interstitial H near the SiO2/Si(110) interface, Δz = 1.5 Å into Si from interface 1, 2 Si bonded in the +1 state, 1 Si in the -1 state by HSE06 (remark: one site in one model; a metastable level; its depth differs with its charge; this method missed its lab check) -> trap energy E_T − E_V for the 0/-1 transition, referenced to the Si valence band 0.71 eV, (0/-1) charge transition level below the CBM of Si 0.42 eV, E(0/-1) − E_V, with E_V of amorphous SiO2 4.25 eV, E_CBM(a-SiO2) − ε(0/-1) 3.23 eV